First-principles data

At the PET-OMat-S+D3(BJ) (machine-learned potential) level, Zr2Br5Cl3 (P1) (+1.2% biaxial strain in the (010) plane) shows an elastic strain energy of 0.843 meV atom⁻¹ and a mean in-plane stress σ∥ (positive = tensile) of 0.349 GPa.

At the DFT-PBE level, Cd2Ni3Co3C2 (P4mm) (under biaxial strain of +1% in the (110) plane) shows a DOS within ~0.2 eV of EF of 0.795 states/eV per atom, a spin polarization near the Fermi level of 12.51 %, a largest single-site spin moment (m_max) of 0.394 μB, an elastic strain energy of 2.040 meV atom⁻¹ and a mean in-plane stress σ∥ (positive = tensile) of 2.904 GPa.

At the rev-vdW-DF2 level, PtSiCSn (R3m) shows an enthalpy of formation of 0.2 eV per atom.

At the DFT-PBEsol level, AgLiBaGeSe4 (I-4) (remark: doubtful) shows a mean clamped-ion dielectric constant of 7.196 and a mean long-wavelength refractive index of 2.683.

According to DFT-r2SCAN, ordered Mg0.4Zn0.6O (R3m) (remark: doubtful: it includes the strain energy of another functional's geometry) has an enthalpy of formation of -2.2 eV per atom.

According to revPBE, FePd (R-3m) has a DOS within ~0.2 eV of EF of 0.821 states/eV per atom, a Fermi velocity averaged over the Fermi surface of 3.973 10⁵ m/s, a spin polarization near the Fermi level of -67.21 % and a largest single-site spin moment (m_max) of 2.916 μB. Measurements on FePd (CuAuI type, P4/mmm) find an ordered moment of 2.85 μB (for Fe).

According to DFT-PBEsol, manganese(II) telluride (MnTe) (P6_3/mmc) (+2.25% [0001]/[1-100] shear strain) (remark: doubtful) has a longest Mn–X distance (X = first-shell neighbor) of 3.120 Å.

At the DFT-PBE level, ordered Ge0.5Si0.5O2 (Cmmm) (+1.5% biaxial (001) strain at constant perpendicular cell length) shows a lowest optical phonon frequency at Γ (imaginary shown as negative) of 188.2 cm⁻¹.

According to MACE-MPA-0 (machine-learned potential), defect chalcopyrite cadmium indium selenide has a c44 of 19.72 GPa, a Hill-averaged Poisson ratio of 0.283, a polycrystalline P-wave velocity of 2.944 km/s, a polycrystalline shear wave velocity of 1.618 km/s and an elastic-constant Debye temperature TD of 171.7 K.

According to DFT-PBEsol, FeTiO3 (R3c) (remark: doubtful) has a spin polarization near the Fermi level of -99.98 % and a largest single-site spin moment (m_max) of 3.595 μB. When FeTiO3 (R-3) is measured, the ordered moment is 4 μB (for Fe, approximate, neutron diffraction).

According to DFT-PBEsol, Cu6S2HCl (C2) has a cell volume per atom of 14 Å^3/atom.

According to WC, NbOSe (Cmmm) has a DOS within ~0.2 eV of EF of 0.546 states/eV per atom.